Computed values

Cs2NaAsO4 (P21/m), neutral As vacancy, 32-atom cell, from the pure elements
functional: DFT (PBEsol)
remark: doubtful
defect formation energy: 11.96 eV

ordered Ga$_{0.5}$Al$_{0.5}$As (Cm, No. 8), neutral As vacancy (V$_\text{As}$) (site 2 of 6), 36-atom supercell, elemental reference states
functional: DFT (PBEsol)
defect formation energy: 3.53 eV